First-principles data

Crystal, Symmetry, Case, Theory, Result
Cs₂ZnClI₃, "Immm, No. 71", -, PET-OMat-S (machine-learned potential), volume per atom 43 Å³ per atom
Sc₄TeS₂, "Cmcm, No. 63", "(010) biaxial strain, ε = +1%", SevenNet-0 (machine-learned potential), volume per atom 21 Å³ per atom
ZnCuAg₃, "Cm, No. 8", -, r2SCAN, Cu-site bond length averaged over the 12 nearest neighbours 2.784 Å
Ti₅Mg₃, "Cmmm, No. 65", -, PET-OMAD-S (machine-learned potential), incompressibility 78 GPa
RhNiPt₂Al₄, "Imm2, No. 44", -0.8% [010] uniaxial strain, r2SCAN, volume per atom 13 Å³ per atom
Mg2Y3Sn, P-3m1, +1.2% biaxial strain in the (0001) plane, rSCAN, mean density of states in a window of roughly ±0.2 eV centred on E_F 0.619 states/eV per atom
BaSrTl₄O₄, "P2/m, No. 10", -, r2SCAN+rVV10, hole effective mass m_h* harmonically averaged over directions 0.600 m_e
Ni₃AgSn₂Sb, "Cm, No. 8", "(100) biaxial strain, ε = +1.5%", HSE06, "mean density of states in a window of roughly ±0.2 eV centred on E_F 0.300 states/eV per atom; energy difference ΔE with respect to the unstrained lattice 3.898 meV/atom; average in-plane normal stress (+ tensile, − compressive) 2.388 GPa"